Simulation summary

AlH2(CH3)* on Al/Cu-terminated η2-CuAl(001), Miller indices in the b < c < a setting / r2SCAN+rVV10//rev-vdW-DF2 (remark: the same calculation in rev-vdW-DF2 missed its lab check on binding energies) / harmonic free energy of adsorption at 10 Pa (200 °C) -1.13 eV / harmonic free energy of adsorption at 10 Pa (300 °C) -0.87 eV / harmonic free energy of adsorption at 10 Pa (400 °C) -0.61 eV
CO2 adsorbate on Al/Cu-terminated θ-phase CuAl2(101) / optB88-vdW//rev-vdW-DF2 (remark: the same calculation in rev-vdW-DF2 missed its lab check on binding energies) / harmonic free energy of adsorption at 10 Pa (200 °C) 0.36 eV / harmonic free energy of adsorption at 10 Pa (300 °C) 0.61 eV / harmonic free energy of adsorption at 10 Pa (400 °C) 0.85 eV
Al(N(CH3)2)2(Me-amd) adsorbed on Al-terminated RuAl(100), Me-amd: N,N'-dimethylacetamidinate / optB88-vdW//rev-vdW-DF2 (remark: the same calculation in rev-vdW-DF2 missed its lab check on binding energies) / harmonic free energy of adsorption at 10 Pa (400 °C) -0.24 eV
Al(N(CH3)2)2F adsorbed on a (10-11)-oriented, aluminum-terminated Ni2Al3 substrate / rev-vdW-DF2 (remark: this method missed its lab check on binding energies) / harmonic free energy of adsorption at 10 Pa (200 °C) -1.75 eV / harmonic free energy of adsorption at 10 Pa (300 °C) -1.43 eV / harmonic free energy of adsorption at 10 Pa (400 °C) -1.11 eV
Hf(CH3O)(MeCp)2(CH3) adsorbed on Hf/N-terminated HfN(100) / rev-vdW-DF2 (remark: this method missed its lab check on binding energies) / harmonic free energy of adsorption at 10 Pa (200 °C) -0.75 eV / harmonic free energy of adsorption at 10 Pa (300 °C) -0.43 eV / harmonic free energy of adsorption at 10 Pa (400 °C) -0.12 eV
Al(CH3)F2 adsorbed on Rh(100) / r2SCAN+rVV10//rev-vdW-DF2 (remark: the same calculation in rev-vdW-DF2 missed its lab check on binding energies; some starts fell apart, so it may be short-lived) / harmonic free energy of adsorption at 10 Pa (200 °C) -0.39 eV / harmonic free energy of adsorption at 10 Pa (300 °C) -0.15 eV / harmonic free energy of adsorption at 10 Pa (400 °C) 0.09 eV
HMe-amd* on Co/Si-terminated CoSi2(110), HMe-amd: N,N'-dimethylacetamidine / r2SCAN+rVV10//rev-vdW-DF2 (remark: the same calculation in rev-vdW-DF2 missed its lab check on binding energies) / harmonic free energy of adsorption at 10 Pa (200 °C) -0.57 eV / harmonic free energy of adsorption at 10 Pa (300 °C) -0.25 eV / harmonic free energy of adsorption at 10 Pa (400 °C) 0.06 eV
Al(Me-amd)(C2H5)2 adsorbed on Al/Ir-terminated IrAl(110), Me-amd: N,N'-dimethylacetamidinate / rev-vdW-DF2 (remark: this method missed its lab check on binding energies) / harmonic free energy of adsorption at 10 Pa (300 °C) -0.01 eV / harmonic free energy of adsorption at 10 Pa (400 °C) 0.35 eV
AlH3 adsorbed on the ZrAl3(110) surface, D0₂₃ structure, Al-terminated / optB88-vdW//rev-vdW-DF2 (remark: the same calculation in rev-vdW-DF2 missed its lab check on binding energies) / harmonic free energy of adsorption at 10 Pa (200 °C) -0.88 eV / harmonic free energy of adsorption at 10 Pa (300 °C) -0.63 eV / harmonic free energy of adsorption at 10 Pa (400 °C) -0.39 eV
Al(Me-amd)Cl2 adsorbed on Al-terminated NiAl(100), Me-amd: N,N'-dimethylacetamidinate / r2SCAN+rVV10//rev-vdW-DF2 (remark: the same calculation in rev-vdW-DF2 missed its lab check on binding energies) / harmonic free energy of adsorption at 10 Pa (200 °C) -2.02 eV / harmonic free energy of adsorption at 10 Pa (300 °C) -1.67 eV / harmonic free energy of adsorption at 10 Pa (400 °C) -1.31 eV
HBr adsorbed on Si/Ti-terminated C54-TiSi2(131) (axes a < b < c) / rev-vdW-DF2 (remark: this method missed its lab check on binding energies; some starts fell apart, so it may be short-lived) / harmonic free energy of adsorption at 10 Pa (200 °C) 0.35 eV / harmonic free energy of adsorption at 10 Pa (300 °C) 0.56 eV / harmonic free energy of adsorption at 10 Pa (400 °C) 0.76 eV